{"compound": "1T-PdSe2", "space_group": "P-3m1", "system": "started as octahedral (1T)", "method": "r2SCAN", "remark": "doubtful: it includes the strain energy of another functional's geometry", "relative energy vs. the Pnnm polymorph [meV per atom]": -31.83}